{"compound": "breakdown of MoO(OH) already adsorbed on molybdenum (111) into MoO* and OH*", "method": "r2SCAN+rVV10//rev-vdW-DF2", "remark": "the same calculation in rev-vdW-DF2 missed its lab check; no saddle was found on the path", "peak energy of the proposed reaction pathway with respect to the adsorbed reactant [eV]": 0.78}